Calculated properties

When a Si–H defect pair (Si<sub>Al</sub>–H<sub>i</sub>) in theta-Al<sub>2</sub>O<sub>3</sub> (charge +1, spin 1/2, on the Al site with 4 O at a mean 1.77 Å, about C1 symmetry, nucleus: Si with 4 O at 1.66 to 1.70 Å, part of the defect, 1.92 Å from the atom with the most spin) is calculated with PBEsol on HSE06 geometries (remark: this charge is never the stable one; the isotropic part lacks core polarization), the isotropic part of the ²⁹Si hyperfine tensor is -46.6 MHz and the anisotropic HF interaction constant b for ²⁹Si (defined by A∥ = a + 2b) is -10.5 MHz.
When a S–Si defect pair (S<sub>O</sub>–Si<sub>Hf</sub>) in monoclinic HfO<sub>2</sub> (charge +1, spin 1/2, on the O site with 4 Hf at a mean 2.20 Å, about C1 symmetry, nucleus: Si with 4 O at 1.66 to 1.83 Å and 1 S at 2.18 Å, part of the defect, 2.18 Å from the atom with the most spin) is calculated with hybrid DFT (HSE06) (remark: this charge is never the stable one; the isotropic part lacks core polarization), the isotropic part of the ²⁹Si hyperfine tensor is 8.00 MHz and the anisotropic HF interaction constant b for ²⁹Si (defined by A∥ = a + 2b) is 0.44 MHz.
We ran hybrid DFT (HSE06) on a B–Mg defect pair (B<sub>Si</sub>–Mg<sub>Si</sub>) in beta-Si<sub>3</sub>N<sub>4</sub> (charge 0, spin 1/2, about C1 symmetry, nucleus: Si with 4 N at 1.70 to 1.85 Å, 1.85 Å from the atom with the most spin) (remark: the isotropic part lacks core polarization) and found that its isotropic part of the ²⁹Si hyperfine tensor is 22.7 MHz and its anisotropic HF interaction constant b for ²⁹Si (defined by A∥ = a + 2b) is 0.70 MHz.
We ran PBEsol on HSE06 geometries on Mn at the Hf position (Mn<sub>Hf</sub>) in HfSiO<sub>4</sub> [I4<sub>1</sub>/amd] (charge 0, spin 3/2, about C2v symmetry, nucleus: Si with 4 O at 1.60 to 1.64 Å, 2.66 Å from the atom with the most spin) (remark: the isotropic part lacks core polarization) and found that its isotropic part of the ²⁹Si hyperfine tensor is -4.21 MHz and its anisotropic HF interaction constant b for ²⁹Si (defined by A∥ = a + 2b) is -0.97 MHz.
When a B–P defect pair (B<sub>Si</sub>–P<sub>Si</sub>) in sinoite (Si<sub>2</sub>N<sub>2</sub>O) (charge -1, spin 1/2, about C1 symmetry, nucleus: Si with 1 O at 1.63 Å and 3 N at 1.71 to 1.74 Å, 3.16 Å from the atom with the most spin) is calculated with r²SCAN on HSE06 geometries (remark: this charge is never the stable one; the isotropic part lacks core polarization), the isotropic part of the ²⁹Si hyperfine tensor is -64.2 MHz and the anisotropic HF interaction constant b for ²⁹Si (defined by A∥ = a + 2b) is -3.65 MHz.
When a P–O defect pair (P<sub>Ge</sub>–O<sub>i</sub>) in zinc-blende SiGe [F-43m] (an ordered alloy, charge 0, spin 1/2, about Cs symmetry, nucleus: Si with 1 P at 2.32 Å and 3 Ge at 2.37 to 2.41 Å, 2.32 Å from the atom with the most spin, mean of 2 alike) is calculated with DD-PBE0 on HSE06 geometries (remark: this charge is never the stable one; probably depends on the cell's size; sensitive to the k-mesh; the isotropic part lacks core polarization), the isotropic part of the ²⁹Si hyperfine tensor is -54.5 MHz and the anisotropic HF interaction constant b for ²⁹Si (defined by A∥ = a + 2b) is -5.09 MHz.
When a defect pair of F at the C position and vanadium at the Si position in 4H-SiC (4H polytype, charge +1, spin 3/2, on the hexagonal site of C and the quasi-cubic site of Si, about C1 symmetry, nucleus: Si with 3 C at 1.85 to 1.87 Å, 3.16 Å from the atom with the most spin) is calculated with r²SCAN on HSE06 geometries (remark: this charge is never the stable one; a state with opposed spins is lower; the ground state is unsure; the isotropic part lacks core polarization), the isotropic part of the ²⁹Si hyperfine tensor is -103 MHz and the anisotropic HF interaction constant b for ²⁹Si (defined by A∥ = a + 2b) is -19.3 MHz.
When a C–S defect pair (C<sub>O</sub>–S<sub>O</sub>) in alpha-quartz SiO<sub>2</sub> (charge +1, spin 1/2, about C1 symmetry, nucleus: Si with 3 O at 1.58 to 1.60 Å and 1 S at 2.27 Å, 3.61 Å from the atom with the most spin) is calculated with r²SCAN on HSE06 geometries (remark: the isotropic part lacks core polarization), the isotropic part of the ²⁹Si hyperfine tensor is -80.6 MHz and the anisotropic HF interaction constant b for ²⁹Si (defined by A∥ = a + 2b) is -6.09 MHz.